crystal & case & method & remark & Bader charge on Si in the ground state [e] & QTAIM charge of Si in the presence of the core hole, including the hole's charge [e] \\
\hline
dried a-SiO2 with strained, exposed Si atoms and 1.4 free OH groups per nm² & surface Si atom (bonded to 3 O, and to Cl of the adsorbate; 1.5 Å below the adsorbate-free surface's top heavy atom) beside reacted Si(nPr)Cl3 (split into C3H7Cl2Si (on O) and Cl (on Si)), surface concentration Γ = 0.69 nm⁻² & r2SCAN on r2SCAN+rVV10 geometries & one small patch, and a learned potential made the glass; the surface is metastable, as it has a lower form; other products may be lower & 3.17 & 3.25 \\